Crystal	Case	Functional	Distance from Co to its nearest bonded Si neighbour [angstrom]	Distance from Co to its farthest bonded Si neighbor [angstrom]	Substrate–adsorbate bond distance d(Co–Si) [angstrom]
CoSi₂(111) (bare, Si-Co-Si termination)	surface Co atom (bonded to 7 Si, and to Si of the adsorbate; 0.5 Å below the adsorbate-free surface's top heavy atom) beside intact adsorbed SiCl2, 0.91 nm⁻² coverage	r2SCAN+rVV10	2.25	2.45	2.19